First-principles data

monoclinic ordered Sr0.75Ca0.25TiO3 (space group C2, monoclinic), holes | HSE06+SOC | Seebeck coefficient at 600 K (doping 1e+18 per cm³): 800 μV/K | Seebeck coefficient at 600 K (doping 1e+19 per cm³): 602 μV/K | Seebeck coefficient at 600 K (doping 1e+20 per cm³): 404 μV/K | Seebeck coefficient at 600 K (doping 1e+21 per cm³): 209 μV/K